Computed values

bare Co(0001), surface Co atom (bonded to 9 Co, and to Zn of the adsorbate; level with the adsorbate-free surface's top heavy atom; one of 3 alike) beside the adsorbed product of the step ZnEt2 → ZnEt* + Et*, coverage 1.19 per nm² by r²SCAN ΔSCF on r²SCAN+rVV10 geometries (remark: its lab check passed, but had no case like this; its calibration, in a metal, may not carry over; the product may have lower forms; about the mean of a spin-split line) -> Co 2p3/2 core-level binding energy relative to E_F (calibrated against one experimental peak) 778.38 eV